Calculations on V2InO6 in C2/m with HSE06 yield a highest spin magnetic moment among all atomic sites of 0.576 Bohr magnetons.
Calculations on AlVCl4I2 in C2/m with CAM-B3LYP yield a highest spin magnetic moment among all atomic sites of 1.871 Bohr magnetons.